DFT results

r2SCAN+rVV10 gives a neutral Pd vacancy (11-fold site) in NbPd5Zn (space group P4/mmm) (28-atom cell, from the pure elements) a ΔEf of 2.0 eV.
PBEsol predicts that AlZnAu2Mg(11-20) surface (space group #156) (6.7 Å thin film) has a γ_surf of 1.0 J/m².
PBEsol predicts that Ir substituting for Nb in A15 Nb3Al (space group Pm-3n) (1 in 24) has a D(E) averaged from about 0.4 eV below to about 0.4 eV above EF of 1.127 states/eV per atom.
r2SCAN+rVV10 predicts that neutral tellurium on the molybdenum site (site 2 of 2) in VMo2WTe8 (space group #1) (calculated in a cell of 24 atoms) (remark: doubtful) has a D(E) averaged from about 0.4 eV below to about 0.4 eV above EF of 0.261 states/eV per atom, a spin polarization near EF of 10.90 %, a net μ_spin per cell of 1.986 Bohr magnetons and a largest on-site spin moment of 1.762 Bohr magnetons.
PBEsol predicts that a selenium dopant on a chlorine site (6-fold site) in RbCl2 (space group #139) (1 out of 20) has a net μ_spin per cell of 1 Bohr magnetons and a largest on-site spin moment of 0.394 Bohr magnetons.
PET-MAD-S 1.6 (machine-learned potential) gives Cu8Ag(10-11) surface (space group #148) (3.8 Å thin film) a γ_surf of 1.9 J/m².
PBEsol gives Hf2TiWCrN5 (space group #44) an atomic volume of 10 A^3/atom.
HSEsol predicts that the (100) surface of Ta3NbP4 (space group Imm2) (8.2 Å film) has a D(E) averaged from about 0.2 eV below to about 0.2 eV above EF of 0.206 states/eV per atom.